Calculations on H at an interstitial site in amorphous InGaZnO4 formed by cooling at 3 K/ps with HSE06 (relaxed in HSE06) (remark: a learned potential made the glass; not checked against measurements; the RPA puts such levels lower in energy; some of its traps are shallow in r2SCAN, and may ionise in a larger cell) yield a standard deviation across samples of the thermodynamic (+1/-1) transition level, each charge state at its most stable site of 0.10 eV.